First-principles data

alpha-gallium(III) nitride, Mn_{Ga}-F_{i}, charge 0, spin 3/2, about Cs symmetry, nucleus: Ga with 4 N at 1.94 to 1.98 Å, 3.22 Å from the atom with the most spin, mean of 2 alike
functional: HSE
CQ(⁶⁹Ga): 8.40 MHz
quadrupolar asymmetry parameter ηQ: 0.28
integrated spin magnetization in the atom's Voronoi volume: 0.007 electrons
spin-up minus spin-down s occupation in the atom's PAW sphere: 0.003 electrons
atomic p spin population ρp (PAW sphere): 0.005 electrons

beta-Ga2O3 [C2/m], Cl on O's site next to Li on Ga's site, charge 0, spin 1/2, on the Ga site with 4 O at a mean 1.84 Å and the O site with 3 Ga at a mean 1.91 Å, about C1 symmetry, nucleus: Ga with 4 O at 1.82 to 1.89 Å, 1.89 Å from the atom with the most spin
functional: HSE
CQ(⁶⁹Ga): -24.4 MHz
quadrupolar asymmetry parameter ηQ: 0.79
integrated spin magnetization in the atom's Voronoi volume: -0.006 electrons
spin-up minus spin-down s occupation in the atom's PAW sphere: -0.005 electrons
atomic p spin population ρp (PAW sphere): -0.009 electrons
Nd↑ − Nd↓ in the atom's PAW sphere: 0.005 electrons